Computed values

Within r²SCAN+rVV10, an S atom (in ClOS; bonded to O and Cl, and to O of the surface) of reacted SOCl2 (split into ClOS (on Hf and O) and Cl (on Hf)) on clean monoclinic HfO2(-111) surface (coverage 0.76 per nm²) (remark: other products may be lower) is found to have a d(S–O) of 1.46 angstrom, a d(S–Cl) of 2.40 angstrom, a S(adsorbate)-O(surface) bond distance of 1.53 angstrom and a height z (z = 0 at the top heavy atom of the adsorbate-free surface) of 1.4 angstrom.